DFT results

PdGeSb (space group Pbca) / r2SCAN / ρ 8.19 g/cm^3 / decomposition energy (negative if stable) 25 meV atom⁻¹ / energy of cohesion 3.79 eV/atom / density of states at the Fermi energy 0.14 per eV per atom
Rb8Na16Sb7AsSe32 (space group I-42m) / HSEsol / mean atomic volume 31.2 A^3/atom
Ti2GaN MAX phase, (10-10)-oriented surface / RPBE / adsorption energy of atomic oxygen at the GGA-RPBE level -1.70 eV / RPBE-calculated adsorption energy E_ads for CO -1.01 eV / relative adsorption energy E_ad(O) − E_ad(CO) at the RPBE level -0.69 eV
Hf2MoC3 (space group P-3m1), interstitial S / r2SCAN (remark: with one C atom pushed out of its site, with the framework broken) / binding energy (BE) of one additional S atom -2.06 eV